{"compound": "amorphous form of InGaZnO4", "system": "O atom (bonded to 3 Ga; to 1 In and 3 Ga without the defect; 2.79 Å from the defect) at an O vacancy (charge +2; the missing O was bonded to 1 In, 1 Ga and 1 Zn; nearest metals Ga at 2.3 Å, In at 2.5 Å, Zn at 2.7 Å, Ga at 2.7 Å and Ga at 3.2 Å)", "method": "HSE06 on r²SCAN geometries", "remark": "such values missed their lab check; a learned potential made the glass", "¹⁷O quadrupole coupling constant (C_Q) [MHz]": 3.92}